7 at.% F-doped silica glass (SiOF) modeled as Si36F8O68, reaction Si-F + NH3 → Si-NH2 + HF of one molecule with one Si-F bond, at one 1.58 Å bond picked as typical, with the attacked Si bonded to F at 1.58, O at 1.61, O at 1.61 and O at 1.61 Å, and the leaving F to 1 Si, with the molecule beside it, before it reacts by r²SCAN+rVV10 (remark: the glass is a bond-switching model) => distance of the departing fluorine atom from the attacked silicon atom 1.62 Å, separation between the Si under attack and the incoming molecule's N 2.06 Å, distance between the N of the molecule and the transferred H 1.02 Å, r(leaving F···transferred H) 2.55 Å